Simulation summary

Within DFT-r2SCAN, orthorhombic CaY3 in Pmm2 is found to have an energy of formation of 0.10 eV/atom.
tetragonal Ag2CuGeS4 in I-4 was studied in PET-OMat-S (machine-learned potential), where its energy of formation equals -0.24 eV/atom.
Al4N3P in Pmm2 was studied in vdW-DF3-opt2 (remark: doubtful: it includes the strain energy of another functional's geometry), where its energy of formation equals -1.16 eV/atom.
Within RPA@PBEsol, L10 VPt (remark: doubtful: it includes the strain energy of another functional's geometry) is found to have an energy of formation of -0.63 eV/atom.
Within DFT-HSE06, hexagonal CaCu2Ga3 in P6/mmm (remark: doubtful: it includes the strain energy of another functional's geometry) is found to have an energy of formation of -0.33 eV/atom.
monoclinic Ac2Lu2Te5S in Cm was studied in DFT-PBEsol, where its energy of formation equals -1.54 eV/atom.
tetragonal Pb2VO4 in I4/mmm was studied in RPA@r²SCAN, where its energy of formation equals -1.73 eV/atom.
Within DFT-r2SCAN, tetragonal CuAu2SbSe4 in I-4 is found to have an energy of formation of -0.06 eV/atom.
monoclinic Ru3Cu2Al5 in P2/m was studied in DFT-r2SCAN, where its energy of formation equals -0.63 eV/atom.
monoclinic Sr6SSe3Te2 in C2/m was studied in AM05 (remark: doubtful: it includes the strain energy of another functional's geometry), where its energy of formation equals -1.90 eV/atom.
orthorhombic NbPS in Immm was studied in BEEF-vdW, where its energy of formation equals -0.84 eV/atom.
Ag3AlGa2O6 in C2/m was studied in MACE-MPA-0 (machine-learned potential), where its energy of formation equals -1.61 eV/atom.